DFT results

When GaRhGe (Ima2) is calculated with DFT-r2SCAN, the plasma energy is 5.98 eV, the rms electron group velocity at EF is 7.05 ×10⁵ m/s, the bulk resistivity × electron mean free path is 10.6 ×10⁻¹⁶ Ω m², the minimum unscreened plasma frequency is 5.03 eV, the max. plasma freq. is 6.43 eV and the resistivity–mean free path product along the best axis is 9.24 ×10⁻¹⁶ Ω m².